Computed values

crystal  symmetry  system  functional  result
MoTaW6  Cmmm  Pb_Mo center, site fraction 1/4  PBEsol  substitution energy 3.44 eV
C4Ta2WZr  R3m  -  MACE-MPA-0 (machine-learned potential)  lowest optical phonon at the zone centre (negative if imaginary) 57.63 cm⁻¹